DFT results

At the HISS level, SrAgP(11-20) surface [P63/mmc, hexagonal] (6.5-Å-thick slab) shows an ionisation energy of 4.4 eV.
At the optB88-vdW level, Mg2RuGa3 [R-3m, rhombohedral] shows a near-Fermi-level density of states (DOS, window half-width ≈ 0.4 eV) of 0.409 states/eV per atom.
At the r2SCAN level, HfTi2Te3 [P-62c, hexagonal] shows a ΔEf of -0.7 eV/atom.
According to HSE06, La2Cu2O5 [Pbam] has a near-Fermi-level density of states (DOS, window half-width ≈ 0.4 eV) of 0.191 states/eV per atom.
According to rev-vdW-DF2, Sn substituting for Al in Nb4AlC3 [P63/mmc] (25% Sn) has a near-Fermi-level density of states (DOS, window half-width ≈ 0.4 eV) of 0.336 states/eV per atom.
According to PBEsol+U, the point defect W_Mo in VMoO5 [P4/n, tetragonal] (1 in every 4 substituted) (remark: doubtful) has a net μ_spin per cell of 3.999 Bohr magnetons.
According to TM, Fe2PdPtTe8 [C2/m, monoclinic] (remark: doubtful: it includes the strain energy of another functional's geometry) has a ΔE_mix vs. P2/m FePdTe4 and P2/m FePtTe4 of 0.703 meV per atom.
At the r2SCAN level, the point defect Rh_Pd^{0} (site 3 of 7) in RhPd14Ag [Amm2, orthorhombic] (48-atom supercell) shows an average outward breathing displacement of the defect's nearest neighbours of -0.015 Å and a largest displacement of a host atom of 0.022 Å.